Mg₃Zn₃SSe₂Te₃ (space group Pm) by DFT-r2SCAN → mean separation ⟨d⟩ between zinc and its 4 closest neighbors 2.555 Å, mean separation ⟨d⟩ between magnesium and its 4 closest neighbors 2.653 Å
MgZnCd₂STe₃ (space group Pm) by DFT-HSE06 → mean separation ⟨d⟩ between zinc and its 4 closest neighbors 2.622 Å, mean separation ⟨d⟩ between cadmium and its 4 closest neighbors 2.766 Å
ordered Zn₀.₂₅Hg₀.₇₅Se (space group Amm2) by DFT-r2SCAN → mean separation ⟨d⟩ between zinc and its 4 closest neighbors 2.499 Å
ZnCd5Se6 (space group C2) by DFT-HSE06 → mean separation ⟨d⟩ between zinc and its 4 closest neighbors 2.535 Å, mean separation ⟨d⟩ between cadmium and its 4 closest neighbors 2.682 Å
Sr₂ZnNi₃Si₄N₂ (space group C222) by DFT-r2SCAN → mean separation ⟨d⟩ between zinc and its 4 closest neighbors 2.411 Å